{"formula": "wurtzite gallium nitride", "sg": "#186", "case": "Fe-Li pair (Fe(Ga)–Li(Ga)), charge -2, spin 5/2, about Cs symmetry, nucleus: Ga with 4 N at 1.88 to 1.99 Å, 3.14 Å from the atom with the most spin, mean of 2 alike", "xc": "PBEsol on HSE06 geometries", "quadrupole coupling eQVzz/h of ⁶⁹Ga [MHz]": -16.6, "net spin on the atom (in its Voronoi cell) [electrons]": 0.025}
{"formula": "β-gallium oxide", "sg": "#12", "case": "Li-H pair (Li(Ga)–Hᵢ), charge 0, spin 1/2, on the Ga site with 4 O at a mean 1.84 Å, about C1 symmetry, nucleus: Ga with 4 O at 1.82 to 1.86 Å, 3.3 Å from the atom with the most spin", "xc": "r2SCAN on HSE06 geometries", "quadrupole coupling eQVzz/h of ⁶⁹Ga [MHz]": 16.9, "net spin on the atom (in its Voronoi cell) [electrons]": -0.002}